PdAl2 (Fm-3m), Pt substituting for Pd, 12.5% Pt by LDA+SOC → average DOS within approximately ±0.4 eV of the Fermi level 0.385 states/eV per atom
Si3 Y1 (I4/mmm, #139), As incorporated on the Si sublattice (site 2 of 2), 1 in 24 by HSE06 hybrid DFT (remark: doubtful: it includes the strain energy of another functional's geometry) → energy of substitution -0.04 eV
Ca1 Nb1 Ru3 Ta1 (I4/mmm, #139) by AM05 → average DOS within approximately ±0.4 eV of the Fermi level 0.612 states/eV per atom
rocksalt TaC, As incorporated on the Ta sublattice, 1 in 27 by GGA-PBEsol → energy of substitution 4.85 eV